{"compound": "Au atom migration along the coincidence-matched Cu(111)/TiN(111) heterointerface with Ti-terminated TiN", "system": "4:3 heterointerface supercell, azimuthal angle 30°, misfit strain of -2.4% and -2.4% accommodated in TiN", "method": "RPBE", "remark": "the same calculation in r2SCAN missed its lab check; an idealized interface; may depend on the cell's width", "migration barrier of the Au interstitial or interstitialcy (along [-101]) [eV]": 0.72, "migration barrier of the Au interstitial or interstitialcy (along [1-21]) [eV]": 0.72}